SrIrIn₂ (001) (No. 63) (16.1 Å film) was studied in r2SCAN+SOC (remark: doubtful: it includes the strain energy of another functional's geometry), where its surface energy equals 0.94 J/m2.